An In–In defect pair (InSn–InSn) in rutile SnO2 in P42/mnm (charge +1, spin 3/2, about C1 symmetry, nucleus: O with 1 Sn at 2.13 Å and 2 In at 2.22 to 2.29 Å, with the most spin) was studied in DFT-HSE06 (remark: a lower, rearranged state exists; a state with opposed spins is lower; the ground state is unsure), where its ¹⁷O principal hyperfine coupling constant (smallest in magnitude) equals 27.0 MHz, its ¹⁷O A-tensor eigenvalue of intermediate magnitude equals 28.1 MHz, its principal component of A(¹⁷O) with the largest absolute value equals -105 MHz and its core-polarisation term of the isotropic ¹⁷O HFCC equals 38.6 MHz. Within DFT-HSE06, an O–Si defect pair (O_i–Si_Zr) in monoclinic ZrO2 (charge +1, spin 1/2, about C1 symmetry, nucleus: O with 1 O at 1.32 Å, 1 Si at 1.85 Å and 1 Zr at 2.71 Å, part of the defect and with the most spin) is found to have a ¹⁷O principal hyperfine coupling constant (smallest in magnitude) of 46.1 MHz, a ¹⁷O A-tensor eigenvalue of intermediate magnitude of 49.4 MHz, a principal component of A(¹⁷O) with the largest absolute value of -240 MHz and a core-polarisation term of the isotropic ¹⁷O HFCC of 80.4 MHz. A Ga–Al defect pair (GaIn–AlIn) in bixbyite In2O3 in Ia-3 (charge +1, spin 1/2, on the In site with 6 O at a mean 2.18 Å and the In site with 6 O at a mean 2.19 Å, about C1 symmetry, nucleus: O with 1 Al at 2.05 Å, 1 Ga at 2.06 Å and 2 In at 2.30 to 2.36 Å, 2.53 Å from the atom with the most spin) was studied in DFT-HSE06, where its ¹⁷O principal hyperfine coupling constant (smallest in magnitude) equals 2.15 MHz, its ¹⁷O A-tensor eigenvalue of intermediate magnitude equals 2.38 MHz, its principal component of A(¹⁷O) with the largest absolute value equals -55.0 MHz and its core-polarisation term of the isotropic ¹⁷O HFCC equals 16.5 MHz. Hf on Ge's site next to interstitial H in alpha-quartz GeO2 in P3121 (charge 0, spin 1/2, about C1 symmetry, nucleus: O with 1 H at 0.98 Å, 1 Hf at 2.02 Å and 1 Ge at 2.18 Å, 2.18 Å from the atom with the most spin) was studied in DFT-HSE06 (remark: this charge is never the stable one), where its ¹⁷O principal hyperfine coupling constant (smallest in magnitude) equals -123 MHz, its ¹⁷O A-tensor eigenvalue of intermediate magnitude equals -124 MHz, its principal component of A(¹⁷O) with the largest absolute value equals -199 MHz and its core-polarisation term of the isotropic ¹⁷O HFCC equals 18.8 MHz. Within DFT-HSE06, a Zn–C defect pair (ZnGa–CO) in monoclinic Ga2O3 (charge 0, spin 1/2, on the Ga site with 4 O at a mean 1.84 Å and the O site with 3 Ga at a mean 1.87 Å, about C1 symmetry, nucleus: O with 1 Zn at 1.95 Å and 3 Ga at 1.97 to 2.02 Å, 2.92 Å from the atom with the most spin) is found to have a ¹⁷O principal hyperfine coupling constant (smallest in magnitude) of -8.10 MHz, a ¹⁷O A-tensor eigenvalue of intermediate magnitude of -8.33 MHz, a principal component of A(¹⁷O) with the largest absolute value of -25.2 MHz and a core-polarisation term of the isotropic ¹⁷O HFCC of 4.50 MHz. Within DFT-HSE06, Fe on the La site (FeLa) in A-type La2O3 (charge +1, spin 3, about Cs symmetry, nucleus: O with 1 Fe at 1.92 Å and 3 La at 2.37 Å, 1.92 Å from the atom with the most spin) is found to have a ¹⁷O principal hyperfine coupling constant (smallest in magnitude) of -7.51 MHz, a ¹⁷O A-tensor eigenvalue of intermediate magnitude of -7.65 MHz, a principal component of A(¹⁷O) with the largest absolute value of -14.9 MHz and a core-polarisation term of the isotropic ¹⁷O HFCC of 4.42 MHz. Al on Si's site next to B on Si's site in Si2N2O in Cmc21 (charge -1, spin 1/2, about C1 symmetry, nucleus: O with 2 Si at 1.62 to 1.63 Å, 2.72 Å from the atom with the most spin) was studied in DFT-HSE06, where its ¹⁷O principal hyperfine coupling constant (smallest in magnitude) equals 1.58 MHz, its ¹⁷O A-tensor eigenvalue of intermediate magnitude equals 1.75 MHz, its principal component of A(¹⁷O) with the largest absolute value equals -9.02 MHz and its core-polarisation term of the isotropic ¹⁷O HFCC equals 2.71 MHz. Within DFT-HSE06, an Y–P defect pair (YHf–PSi) in zircon-type HfSiO4 (charge +1, spin 1/2, about Cs symmetry, nucleus: O with 1 Si at 1.59 Å, 1 Hf at 2.12 Å and 1 Y at 2.35 Å, 2.52 Å from the atom with the most spin) is found to have a ¹⁷O principal hyperfine coupling constant (smallest in magnitude) of 3.69 MHz, a ¹⁷O A-tensor eigenvalue of intermediate magnitude of 4.20 MHz, a principal component of A(¹⁷O) with the largest absolute value of -11.5 MHz and a core-polarisation term of the isotropic ¹⁷O HFCC of 4.28 MHz. Within DFT-HSE06, Hf on the Mg site (HfMg) in MgO (charge 0, spin 1, about C2h symmetry, nucleus: O with 6 Mg at 2.10 to 2.11 Å, 3.64 Å from the atom with the most spin, mean of 4 alike) is found to have a ¹⁷O principal hyperfine coupling constant (smallest in magnitude) of -6.64 MHz, a ¹⁷O A-tensor eigenvalue of intermediate magnitude of -6.66 MHz, a principal component of A(¹⁷O) with the largest absolute value of -7.84 MHz and a core-polarisation term of the isotropic ¹⁷O HFCC of 0.02 MHz. Within DFT-HSE06, a Cl–Cl defect pair (ClO–ClO) in alpha-Al2O3 in R-3c (charge +1, spin 1/2, about C1 symmetry, nucleus: O with 4 Al at 1.84 to 1.97 Å, 2.63 Å from the atom with the most spin) (remark: this charge is never the stable one) is found to have a ¹⁷O principal hyperfine coupling constant (smallest in magnitude) of -111 MHz, a ¹⁷O A-tensor eigenvalue of intermediate magnitude of -111 MHz, a principal component of A(¹⁷O) with the largest absolute value of -145 MHz and a core-polarisation term of the isotropic ¹⁷O HFCC of 7.37 MHz. Within DFT-HSE06, Tc on Ti's site in rutile TiO2 in P42/mnm (charge 0, spin 3/2, about D2h symmetry, nucleus: O with 2 Ti at 1.95 Å and 1 Tc at 2.00 Å, 2.0 Å from the atom with the most spin, mean of 2 alike) is found to have a ¹⁷O principal hyperfine coupling constant (smallest in magnitude) of -0.41 MHz, a ¹⁷O A-tensor eigenvalue of intermediate magnitude of 1.20 MHz, a principal component of A(¹⁷O) with the largest absolute value of 5.02 MHz and a core-polarisation term of the isotropic ¹⁷O HFCC of 1.53 MHz. Within DFT-HSE06, As on Si's site next to Ga on Si's site in alpha-quartz SiO2 in P3221 (charge -1, spin 1/2, about C1 symmetry, nucleus: O with 1 Si at 1.62 Å and 1 As at 1.84 Å, 1.84 Å from the atom with the most spin) (remark: this charge is never the stable one) is found to have a ¹⁷O principal hyperfine coupling constant (smallest in magnitude) of -78.8 MHz, a ¹⁷O A-tensor eigenvalue of intermediate magnitude of -79.1 MHz, a principal component of A(¹⁷O) with the largest absolute value of -200 MHz and a core-polarisation term of the isotropic ¹⁷O HFCC of 32.5 MHz. Within DFT-HSE06, a Sn–Ba defect pair (SnHf–BaHf) in monoclinic HfO2 (charge -1, spin 1/2, about C1 symmetry, nucleus: O with 3 Hf at 2.05 to 2.11 Å, 2.61 Å from the atom with the most spin) is found to have a ¹⁷O principal hyperfine coupling constant (smallest in magnitude) of -3.23 MHz, a ¹⁷O A-tensor eigenvalue of intermediate magnitude of -3.39 MHz, a principal component of A(¹⁷O) with the largest absolute value of -17.3 MHz and a core-polarisation term of the isotropic ¹⁷O HFCC of 3.67 MHz. S on the O site (SO) in HfZrO4 in Pc (polar orthorhombic phase, Hf and Zr in alternate (001) planes, charge +1, spin 1/2, on the O site with 2 Hf and 1 Zr at a mean 2.11 Å, about C1 symmetry, nucleus: O with 2 Hf at 2.15 to 2.25 Å and 2 Zr at 2.18 to 2.23 Å, 2.88 Å from the atom with the most spin) was studied in DFT-HSE06 (remark: this charge is never the stable one), where its ¹⁷O principal hyperfine coupling constant (smallest in magnitude) equals -3.42 MHz, its ¹⁷O A-tensor eigenvalue of intermediate magnitude equals -3.58 MHz, its principal component of A(¹⁷O) with the largest absolute value equals -13.8 MHz and its core-polarisation term of the isotropic ¹⁷O HFCC equals 2.64 MHz. Vanadium on the Zn site in ZnO (charge +1, spin 1, about C3v symmetry, nucleus: O with 4 Zn at 1.96 to 1.98 Å, 3.8 Å from the atom with the most spin, mean of 6 alike) was studied in DFT-HSE06, where its ¹⁷O principal hyperfine coupling constant (smallest in magnitude) equals 0.01 MHz, its ¹⁷O A-tensor eigenvalue of intermediate magnitude equals -0.04 MHz, its principal component of A(¹⁷O) with the largest absolute value equals -0.55 MHz and its core-polarisation term of the isotropic ¹⁷O HFCC equals 0.01 MHz. Within DFT-HSE06, Au on the Ti site (AuTi) in tetragonal SrTiO3 (charge 0, spin 1/2, about C1 symmetry, nucleus: O with 1 Ti at 1.83 Å, 1 Au at 2.15 Å and 3 Sr at 2.56 to 2.80 Å, 2.15 Å from the atom with the most spin) (remark: this charge is never the stable one; some of the distortion may be the host's own) is found to have a ¹⁷O principal hyperfine coupling constant (smallest in magnitude) of -87.5 MHz, a ¹⁷O A-tensor eigenvalue of intermediate magnitude of -87.7 MHz, a principal component of A(¹⁷O) with the largest absolute value of -171 MHz and a core-polarisation term of the isotropic ¹⁷O HFCC of 23.2 MHz. Within DFT-HSE06, an O–O defect pair (ON–ON) in AlN (charge +1, spin 1/2, about Cs symmetry, nucleus: O with 4 Al at 1.87 to 2.00 Å, part of the defect, 2.0 Å from the atom with the most spin, mean of 2 alike) (remark: this charge is never the stable one) is found to have a ¹⁷O principal hyperfine coupling constant (smallest in magnitude) of -170 MHz, a ¹⁷O A-tensor eigenvalue of intermediate magnitude of -171 MHz, a principal component of A(¹⁷O) with the largest absolute value of -199 MHz and a core-polarisation term of the isotropic ¹⁷O HFCC of 4.36 MHz. Within DFT-HSE06, a vacancy–Ge defect pair (VO–GeY) in bixbyite Y2O3 (charge -2, spin 1/2, on the Y site with 6 O at a mean 2.28 Å, about C1 symmetry, nucleus: O with 4 Y at 2.19 to 2.32 Å, 3.43 Å from the atom with the most spin) is found to have a ¹⁷O principal hyperfine coupling constant (smallest in magnitude) of -7.52 MHz, a ¹⁷O A-tensor eigenvalue of intermediate magnitude of -7.72 MHz, a principal component of A(¹⁷O) with the largest absolute value of -14.9 MHz and a core-polarisation term of the isotropic ¹⁷O HFCC of 1.67 MHz. Within DFT-HSE06, a N–La defect pair (NO–LaZr) in zircon-type ZrSiO4 (charge +1, spin 1/2, about C1 symmetry, nucleus: O with 1 Si at 1.60 Å and 2 Zr at 2.12 to 2.50 Å, 2.28 Å from the atom with the most spin) (remark: a lower, rearranged state exists) is found to have a ¹⁷O principal hyperfine coupling constant (smallest in magnitude) of -7.82 MHz, a ¹⁷O A-tensor eigenvalue of intermediate magnitude of -8.33 MHz, a principal component of A(¹⁷O) with the largest absolute value of -66.5 MHz and a core-polarisation term of the isotropic ¹⁷O HFCC of 16.0 MHz. Within DFT-HSE06, Mg on Si's site next to interstitial O in β-Si3N4 in P63/m (charge -1, spin 1/2, about Cs symmetry, nucleus: O with 1 N at 1.34 Å and 1 Mg at 2.25 Å, part of the defect and with the most spin) is found to have a ¹⁷O principal hyperfine coupling constant (smallest in magnitude) of 61.3 MHz, a ¹⁷O A-tensor eigenvalue of intermediate magnitude of 62.9 MHz, a principal component of A(¹⁷O) with the largest absolute value of -245 MHz and a core-polarisation term of the isotropic ¹⁷O HFCC of 85.5 MHz.